Within PBEsol, Ga_Al (12-fold site) in intermetallic HfFe₄Al₈ (I4/mmm, No. 139) (1 in 32) is found to have a density of states within about 0.4 eV of the Fermi level of 0.538 states/eV per atom, a spin polarisation near the Fermi level of -16.82 %, a net spin moment of the cell of 18.08 μB and a largest spin moment on one atom of 1.284 μB.
Within HSE06, v_Al⁰ (next to 4 Cu and 4 Ni) in intermetallic Ni₃CuAl₄ (Pmmm, No. 47) (32-atom cell, from the pure elements) (remark: doubtful: it includes the strain energy of another functional's geometry) is found to have a formation energy of 1.91 eV.
Ag₃PTe₄ (100) (Pmn2₁, No. 31) (13.0 Å film) was studied in r2SCAN, where its surface energy equals 0.25 J/m2.
Sᵢ⁰ in Cd₃Zn₃SSe₅ (P1, No. 1) (24-atom cell, from the pure elements) was studied in PET-MAD-S 1.6 (machine-learned potential), where its formation energy equals 1.45 eV.
A neutral C vacancy in MoSiC2 (P-4m2) (32-atom cell) was studied in r2SCAN, where its density of states within about 0.4 eV of the Fermi level equals 0.574 states/eV per atom.
A film, in (001) orientation, of intermetallic Pd₂Au₅Ag₂ (about 8 Å thick (on the ordered crystal's own axes)) was studied in r2SCAN, where its calculated band gap equals 0.00 eV.
Te_As (next to 1 Ga and 3 In) in indium gallium aluminum arsenide In₂GaAlAs₄ (Pm, No. 6) (1 in 16) was studied in HSE06, where its calculated widest gap near the Fermi level equals 0.691 eV and its calculated gap between filled and empty levels equals 0.000 eV.
Within r2SCAN, the (100) surface of In3PAs2 (Imm2) (6.4 Å film) is found to have an ionization energy of 5.22 eV.